{"formula": "NiAl (CsCl-type) Σ9[1-10](221) STGB with Ti on Al sites", "case": "areal solute density 4.06 atoms/nm²", "xc": "DFT-r2SCAN", "remark": "a lower structure may exist", "shortest Ti-Ni distance [Å]": 2.44, "shortest Ti-Al distance [Å]": 2.71, "Bader charge of the Ti solute [e]": 1.36, "expansion normal to the boundary, relative to the clean one [Å]": -0.03}